formula & system & method & remark & result \\
\hline
hydrogenated a-SiCN containing 39 atom % H (Si36N22C28H54 supercell) & reaction Si-N + HF → Si-F + H-N of one molecule with one Si-N bond, at one 1.72 Å bond picked as typical, with the attacked Si bonded to 3 N and 1 C, and the leaving N to 1 H and 2 Si at angles of 118° and 128° to the bond, at the transition state & r2SCAN+rVV10 & the glass is a bond-switching model; other bonds change too; the highest of 3 saddles; a higher saddle may lie on the way & Bader charge of the attacked Si 3.04 e; Bader charge of the leaving N -1.76 e; Bader charge of the molecule's F -0.89 e; Bader charge of the transferred H 0.50 e \\
low-k organosilicate glass (SiCOH) with a 2:3 CH3:Si ratio (Si27C18O45H54 supercell) & reaction Si-O + HBr → Si-Br + H-O of one molecule with one Si-O bond, at one typical 1.62 Å bond of the attacked SiO4 unit, leaving O shared by 2 Si with a bond angle of 139°, product-state values & r2SCAN+rVV10 & the glass is a bond-switching model & Bader charge of the attacked Si 3.15 e; Bader charge of the leaving O -1.46 e; Bader charge of the molecule's Br -0.70 e; Bader charge of the transferred H 0.63 e \\
SiO2 in the amorphous state & reaction Si-O + CH3OH → Si-OCH3 + H-O of one molecule with one Si-O bond, at one typical 1.62 Å bond of the attacked SiO4 unit, leaving O shared by 2 Si with a bond angle of 142°, product-state values & r2SCAN+rVV10 & a learned potential made the glass & Bader charge of the attacked Si 3.24 e; Bader charge of the leaving O -1.48 e; Bader charge of the molecule's O -1.41 e; Bader charge of the transferred H 0.66 e \\
amorphous SiOCN containing 11 atomic percent hydrogen (modeled as Si40O40N18C10H14) & reaction Si-O + H2 → Si-H + H-O of one molecule with one Si-O bond, at one 1.62 Å bond picked as typical, with the attacked Si bonded to 3 O and 1 N, and the leaving O to 2 Si at an angle of 120° to the bond, before the molecule comes & r2SCAN+rVV10 & the glass is a bond-switching model & Bader charge of the attacked Si 3.21 e; Bader charge of the leaving O -1.64 e \\
hydrogenated amorphous silicon carbide (SiC:H) with 42% H (modelled as Si40C44H60) & reaction Si-H + NH3 → Si-NH2 + H2 of one molecule with one Si-H bond, at one 1.49 Å bond picked as typical, with the attacked Si bonded to 1 H, 2 C and 1 Si, and the leaving H to 1 Si, with the molecule beside it, before it reacts & r2SCAN+rVV10 & the glass is a bond-switching model & Bader charge of the attacked Si 1.70 e; Bader charge of the leaving H -0.66 e; Bader charge of the molecule's N -1.17 e; Bader charge of the transferred H 0.40 e \\
a-SiO2 with OH:Si = 1:6 (Si36O75H6 cell) & reaction Si-O + HF → Si-F + H-O of one molecule with one Si-O bond, at one 1.62 Å bond picked for a low product, with the attacked Si bonded to 4 O, and the leaving O to 2 Si at an angle of 138° to the bond, before the molecule comes & r2SCAN+rVV10 & the glass is a bond-switching model & Bader charge of the attacked Si 3.27 e; Bader charge of the leaving O -1.63 e \\
hydrogenated a-SiCN containing 21 atom % H (Si46N32C26H28 supercell) & reaction Si-C + HF → Si-F + H-C of one molecule with one Si-C bond, reactant complex at a single typical site: bond length 1.91 Å, Si under attack with 2 N and 2 C neighbors, departing C with 1 H and 3 Si neighbors at 97°, 112° and 127° to the bond & r2SCAN+rVV10 & the glass is a bond-switching model & Bader charge of the attacked Si 2.89 e; Bader charge of the leaving C -2.12 e; Bader charge of the molecule's F -0.80 e; Bader charge of the transferred H 0.71 e \\
Si44N62H26 supercell representing amorphous SiN:H with 20 at% H & reaction Si-H + CH3OH → Si-OCH3 + H2 of one molecule with one Si-H bond, at one 1.47 Å bond picked as typical, with the attacked Si bonded to H at 1.47, N at 1.69, N at 1.70 and N at 1.71 Å, and the leaving H to 1 Si, at the transition state & r2SCAN+rVV10 & the glass is a bond-switching model & Bader charge of the attacked Si 3.07 e; Bader charge of the leaving H -0.50 e; Bader charge of the molecule's O -1.27 e; Bader charge of the transferred H 0.41 e \\